Simulation summary

* Cu2SnP2 (P-3m1), (10-11) surface, 8.8 Å film: r2SCAN+D3(BJ) density of states within about 0.2 eV of the Fermi level 0.426 states/eV per atom
* YSc2Pd4Zn (R-3m): HSE06 density of states within about 0.2 eV of the Fermi level 0.560 states/eV per atom
* monoclinic Au8Mg2Pd(110) surface (C2/m, No. 12), d_slab = 3.9 Å: PBEsol density of states within about 0.2 eV of the Fermi level 0.287 states/eV per atom
* Ga2Rh2Y, thin (100)-oriented layer, approximately 8 Å thick, indexed in the ordered unit cell, with Al on the outermost Ga sites: HSE06 density of states within about 0.2 eV of the Fermi level 0.367 states/eV per atom
* monoclinic Ca5LaN4(100) surface (C2/m, No. 12), d_slab = 15.2 Å: HSE06 density of states within about 0.2 eV of the Fermi level 0.232 states/eV per atom
* Cr2NiB2 (Immm), (010) surface, 10.8 Å film: r2SCAN density of states within about 0.2 eV of the Fermi level 0.619 states/eV per atom
* tetragonal Pt2Ta(110) surface (I4/mmm, No. 139), d_slab = 11.9 Å: rMS-RPBEl density of states within about 0.2 eV of the Fermi level 0.492 states/eV per atom
* blue gold (AuIn2), (311) facet, d_slab = 7.9 Å: MGGAC density of states within about 0.2 eV of the Fermi level 0.442 states/eV per atom